Formula, Case, Functional, Remark, Result
bare Co(0001), "reaction Ru(tmm)(CO)3 → C7H5O3Ru* + H* (by C-H scission; Ru(tmm)(CO)3 = tricarbonyl(trimethylenemethane)ruthenium) at a full inhibitor layer of acetylacetone (enol) (bound by Hacac → C5H7O2* + ½ H2; 2.7 per nm²), less one molecule per cell,, 1.47 nm² cell", optB88-vdW//r2SCAN+rVV10, "not checked against measurements; an unconfirmed saddle; the inhibitors move aside, over an unknown barrier", "ETS relative to the separated reactants -1.37 eV; surface reaction barrier starting from the adsorbed state 0.94 eV; change in transition-state energy on inhibition, inhibited minus uninhibited, most favourable site on each surface 0.60 eV"
porous organosilicate glass (SiCOH) with two methyl groups to three Si (modelled as Si27C18O45H54), "reaction Si-CH3 + HF → Si-F + CH4 of one molecule with one Si-CH3 bond, at one 1.84 Å bond picked for a low product, with the attacked Si bonded to 3 O and 1 C, and the leaving C to 3 H and 1 Si at angles of 109°, 111° and 113° to the bond", rev-vdW-DF2 on r2SCAN+rVV10 geometries, "barely checked against measurements; the glass is a bond-switching model; probably about 0.2 eV too low, to judge by coupled cluster on molecules", ETS (vs. free gas + empty glass) 1.52 eV; activation energy relative to the molecule's lowest-energy state next to the bond 1.65 eV
a-Al2O3 with a surface OH coverage of 7.2 per nm², "reaction O-H* + MoO2Cl2 → O-MoO2Cl* + HCl at a full inhibitor layer of phenol (bound by phenol + OH* → C6H5O* + H2O; 3.6 per nm²), simulation cell cross-section 1.11 nm²", optB88-vdW//r2SCAN+rVV10, not checked against measurements; an unconfirmed saddle; one patch of a glass that a learned potential made; the slab has a lower form, ETS relative to the separated reactants 0.29 eV; surface reaction barrier starting from the adsorbed state 0.98 eV
bare Cu(111), "reaction Ta(NMe2)5 → C10H29N5Ta* + H* (by C-H scission; Ta(NMe2)5 = pentakis(dimethylamido)tantalum) at a full inhibitor layer of acetic acid (bound by AcOH → C2H3O2* + ½ H2; 6.7 per nm²), 1.48 nm² cell", rev-vdW-DF2//r2SCAN+rVV10, "not checked against measurements; a higher saddle may lie on the way; the inhibitors move aside, over an unknown barrier", "ETS relative to the separated reactants 2.52 eV; surface reaction barrier starting from the adsorbed state 3.02 eV; change in transition-state energy on inhibition, inhibited minus uninhibited, most favourable site on each surface 2.86 eV"
amorphous SiO2 with 4.1 OH per nm², "reaction Ru(dmbd)(CO)3 → Ru(dmbd)(CO)2* + CO (Ru(dmbd)(CO)3 = tricarbonyl(2,3-dimethylbutadiene)ruthenium) at a full inhibitor layer of bis(dimethylamino)dimethylsilane (bound by SiMe2(NMe2)2 + H* → SiC4H12N* + C2H7N; 2.1 per nm²), 1.45 nm² cell", ωB97M-V//r2SCAN+rVV10, not checked against measurements; one patch of a glass that a learned potential made; the slab has a lower form, "ETS relative to the separated reactants 1.04 eV; surface reaction barrier starting from the adsorbed state 1.85 eV; ΔE, separated reactants → adsorbed products 0.72 eV; reaction energy from the separated reactants to the separated products 0.88 eV"
a-HfO2 with a surface OH coverage of 6.7 per nm², "reaction MoO2Cl2 → MoO2Cl* + Cl* at a full inhibitor layer of butanethiol (bound by BuSH + OH* → C4H9S* + H2O; 3.3 per nm²), less one molecule per cell,, simulation cell cross-section 1.19 nm²", r2SCAN+rVV10, "not checked against measurements; from a constrained structure, not a true saddle; one patch of a glass that a learned potential made", "ETS relative to the separated reactants -1.05 eV; surface reaction barrier starting from the adsorbed state 0.14 eV; change in transition-state energy on inhibition, inhibited minus uninhibited, most favourable site on each surface 0.69 eV"
bare (0001) face of ruthenium, "reaction Hf(NMe2)4 → C8H23HfN4* + H* (by C-H scission; Hf(NMe2)4 = tetrakis(dimethylamido)hafnium) at a full inhibitor layer of benzaldehyde (bound by benzaldehyde → C7H5O* + ½ H2; 2.5 per nm²), simulation cell cross-section 1.57 nm²", r2SCAN+rVV10, "not checked against measurements; the inhibitors move aside, over an unknown barrier", "ETS relative to the separated reactants -0.53 eV; surface reaction barrier starting from the adsorbed state 0.40 eV; change in transition-state energy on inhibition, inhibited minus uninhibited, most favourable site on each surface 3.04 eV; ΔE, separated reactants → adsorbed products -1.21 eV"
bare (110) face of tungsten, "reaction [C5H14NSi]* + Ta(NMe2)5 → NMe2* + [C5H14NSi]Ta(NMe2)4* (Ta(NMe2)5 = pentakis(dimethylamido)tantalum) at a full inhibitor layer of (dimethylamino)trimethylsilane (bound by SiMe3(NMe2) → SiC5H14N* + ½ H2; 2.0 per nm²), simulation cell cross-section 1.48 nm²", rev-vdW-DF2//r2SCAN+rVV10, "not checked against measurements; from a constrained structure, not a true saddle", ETS relative to the separated reactants 4.07 eV; surface reaction barrier starting from the adsorbed state 4.61 eV
"hydrogenated amorphous silicon, with 10% H (modelled as H12Si108)", "reaction Si-Si + HF → Si-F + H-Si of one molecule with one Si-Si bond, lowest found in a search over such bonds", r2SCAN+rVV10, "barely checked against measurements; a learned potential made the glass; some cells of the glass have a lower form; probably about 0.2 eV too low, to judge by coupled cluster on molecules", ETS (vs. free gas + empty glass) 0.22 eV
non-crystalline SiC hydrogenated to 42 at.% H (cell formula Si40C44H60), "reaction Si-CH3 + HF → Si-F + CH4 of one molecule with one Si-CH3 bond, average of 3 typical bonds", r2SCAN+rVV10, "barely checked against measurements; the glass is a bond-switching model; probably about 0.2 eV too low, to judge by coupled cluster on molecules", ETS (vs. free gas + empty glass) 1.58 eV; activation energy relative to the molecule's lowest-energy state next to the bond 1.70 eV
"NH2/NH-terminated amorphous Si3N4 (4.3 NH2/nm², 4.3 NH/nm²)", "reaction N-H* + Hf(OtBu)4 → N-Hf(OtBu)3* + tBuOH (Hf(OtBu)4 = tetrakis(tert-butoxo)hafnium) at a full inhibitor layer of acetylacetone (enol) (bound by Hacac + NH2* → C5H7O2* + NH3; 3.4 per nm²), simulation cell cross-section 1.16 nm²", ωB97M-V//r2SCAN+rVV10, "not checked against measurements; from a constrained structure, not a true saddle; its edge-sharing tetrahedra may be unusually reactive; one patch of a glass that a learned potential made; other bonds change too; the slab has a lower form", "ETS relative to the separated reactants 6.71 eV; change in transition-state energy on inhibition, inhibited minus uninhibited, most favourable site on each surface 7.79 eV"
FSG dielectric (SiOF) with [F] = 7 at.% (Si36F8O68), "reaction Si-O + HF → Si-F + H-O of one molecule with one Si-O bond, attack on the Si of an SiO4 unit at one 1.63 Å bond chosen for a low saddle point, leaving O shared by 2 Si with a bridging angle of 132°", r2SCAN+rVV10, "barely checked against measurements; the glass is a bond-switching model; probably about 0.2 eV too low, to judge by coupled cluster on molecules; the highest of 2 saddles", ETS (vs. free gas + empty glass) 0.57 eV; activation energy relative to the molecule's lowest-energy state next to the bond 1.07 eV
amorphous hydrogenated silicon carbonitride (a-SiCN:H) containing 21 at.% hydrogen (Si46N32C26H28 model), "reaction Si-H + HF → Si-F + H2 of one molecule with one Si-H bond, at one 1.49 Å bond picked as typical, with the attacked Si bonded to H at 1.49, N at 1.80, C at 1.88 and C at 1.96 Å, and the leaving H to 1 Si", r2SCAN+rVV10, "barely checked against measurements; the glass is a bond-switching model; this glass's gap and easiest reactions may be those of defects; probably about 0.2 eV too low, to judge by coupled cluster on molecules", ETS (vs. free gas + empty glass) 1.08 eV; activation energy relative to the molecule's lowest-energy state next to the bond 1.65 eV
m-ZrO2(-111) hydroxylated with 4.5 bridging OH nm⁻², "reaction Zr(NMe2)4 → Zr(NMe2)3* + NMe2* (Zr(NMe2)4 = tetrakis(dimethylamido)zirconium) at a full inhibitor layer of (dimethylamino)trimethylsilane (bound by SiMe3(NMe2) + H* → SiC3H9* + C2H7N; 3.0 per nm²), less one molecule per cell,, simulation cell cross-section 1.33 nm²", rev-vdW-DF2//r2SCAN+rVV10, "not checked against measurements; from a constrained structure, not a true saddle; other bonds change too", "ETS relative to the separated reactants 0.02 eV; surface reaction barrier starting from the adsorbed state 0.75 eV; change in transition-state energy on inhibition, inhibited minus uninhibited, most favourable site on each surface 1.07 eV"
amorphous SrTiO3, "reaction Ti-O + H2O → Ti-OH + H-O of one molecule with one Ti-O bond, at one 1.96 Å bond picked for a low product, with the attacked Ti bonded to 5 O, and the leaving O to 2 Ti and 1 Sr at angles of 103° and 121° to the bond", r2SCAN+rVV10, "barely checked against measurements; a learned potential made the glass; other bonds change too; probably about 0.2 eV too low, to judge by coupled cluster on molecules; the search is unsure in glasses with a metal; the attacked bond doesn't fully break", ETS (vs. free gas + empty glass) 0.42 eV; activation energy relative to the molecule's lowest-energy state next to the bond 0.46 eV
a-WO3 surface (4.1 OH nm⁻²) representing the native oxide of tungsten, "reaction [C4H9O3P]H* + MoCl5 → [C4H9O3P]MoCl4* + HCl at a full inhibitor layer of butylphosphonic acid (bound by BuPO3H2 + OH* → PC4H10O3* + H2O; 1.4 per nm²), less one molecule per cell,, simulation cell cross-section 1.46 nm²", rev-vdW-DF2//r2SCAN+rVV10, "not checked against measurements; from a constrained structure, not a true saddle; one patch of a glass that a learned potential made; the true top may be higher", ETS relative to the separated reactants -0.22 eV; surface reaction barrier starting from the adsorbed state 0.57 eV
"a-SiBCN (8 at.% H, Si28B24N54C8H10 supercell)", "reaction Si-N + H2O → Si-OH + H-N of one molecule with one Si-N bond, local environment of one bond selected as typical: 1.71 Å long, 3 N and 1 C on the attacked Si, 1 H and 2 Si on the outgoing N, whose other bonds lie at 114° and 128° to it", rev-vdW-DF2 on r2SCAN+rVV10 geometries, "barely checked against measurements; the glass is a bond-switching model; this glass's gap and easiest reactions may be those of defects; probably about 0.2 eV too low, to judge by coupled cluster on molecules; the attacked bond doesn't fully break", ETS (vs. free gas + empty glass) 1.46 eV; activation energy relative to the molecule's lowest-energy state next to the bond 2.10 eV
a-TiO2 with a surface OH coverage of 4.1 per nm², "reaction O-H* + Hf(NMe2)4 → O-Hf(NMe2)3* + HNMe2 (Hf(NMe2)4 = tetrakis(dimethylamido)hafnium) at a full inhibitor layer of butylphosphonic acid (bound by BuPO3H2 + OH* → PC4H10O3* + H2O; 3.4 per nm²), simulation cell cross-section 1.46 nm²", optB88-vdW//r2SCAN+rVV10, "not checked against measurements; from a constrained structure, not a true saddle; one patch of a glass that a learned potential made", "ETS relative to the separated reactants 4.97 eV; surface reaction barrier starting from the adsorbed state 6.30 eV; change in transition-state energy on inhibition, inhibited minus uninhibited, most favourable site on each surface 7.15 eV"
amorphous organosilicate dielectric (SiCOH) containing one -CH3 group per silicon atom (simulated as Si22C22O33H66), "reaction Si-O + NH3 → Si-NH2 + H-O of one molecule with one Si-O bond, scission of one 1.63 Å bond chosen for its low-lying transition state, with 3 O and 1 C around the attacked silicon and 2 Si subtending 140° at the leaving oxygen", r2SCAN+rVV10, "barely checked against measurements; the glass is a bond-switching model; probably about 0.2 eV too low, to judge by coupled cluster on molecules", ETS (vs. free gas + empty glass) 0.99 eV
bare (110) face of molybdenum, "reaction MoCl5 → MoCl4* + Cl* at a full inhibitor layer of trimethylamine (bound by NMe3 → C3H8N* + ½ H2; 3.3 per nm²), simulation cell cross-section 1.54 nm²", r2SCAN+rVV10, "not checked against measurements; the inhibitors move aside, over an unknown barrier", "ETS relative to the separated reactants -4.44 eV; surface reaction barrier starting from the adsorbed state 0.04 eV; ΔE, separated reactants → adsorbed products -4.67 eV"
bare TiN(100), "reaction [CH3O]* + Mo(NtBu)2(NMe2)2 → NMe2* + [CH3O]Mo(NtBu)2(NMe2) (Mo(NtBu)2(NMe2)2 = bis(tert-butylimido)bis(dimethylamido)molybdenum) at a full inhibitor layer of trimethoxy(propyl)silane (bound by Si(nPr)(OMe)3 → SiC5H13O2* + CH3O*; 1.7 per nm²), 1.78 nm² cell", r2SCAN+rVV10, not checked against measurements; a higher saddle may lie on the way; an unconfirmed saddle, ETS relative to the separated reactants 1.10 eV
a-InGaZnO4 with a surface OH coverage of 6.9 per nm², "reaction [C4H9S]* + MoO2Cl2 → Cl* + [C4H9S]MoO2Cl at a full inhibitor layer of butanethiol (bound by BuSH + OH* → C4H9S* + H2O; 5.2 per nm²), simulation cell cross-section 1.16 nm²", optB88-vdW//r2SCAN+rVV10, not checked against measurements; one patch of a glass that a learned potential made; the slab has a lower form; the top may be a constrained point on the way into the layer, ETS relative to the separated reactants -0.14 eV
BPSG with an atomic ratio B:P:Si = 3:2:14 (modeled as Si28B6P4O75), "reaction Si-O + H2O → Si-OH + H-O of one molecule with one Si-O bond, single site chosen for a low-energy product: bond length 1.65 Å, Si under attack bound to 4 O, departing O bound to 1 P and 1 Si with a bond angle of 137°", rev-vdW-DF2 on r2SCAN+rVV10 geometries, "barely checked against measurements; the glass is a bond-switching model; probably about 0.2 eV too low, to judge by coupled cluster on molecules", ETS (vs. free gas + empty glass) 0.86 eV; activation energy relative to the molecule's lowest-energy state next to the bond 0.74 eV
Cu2O(100) with 5.6 bridging OH/nm² (model of native copper oxide), "reaction Ru(PhEt)(Et-chd) → Ru(PhEt)* + Et-chd (Ru(PhEt)(Et-chd) = (1-ethyl-1,4-cyclohexadiene)(ethylbenzene)ruthenium), simulation cell cross-section 1.43 nm²", rev-vdW-DF2//r2SCAN+rVV10, r2SCAN+rVV10 missed its lab check on barriers; a higher saddle may lie on the way; a lower path may exist, ETS relative to the separated reactants 1.63 eV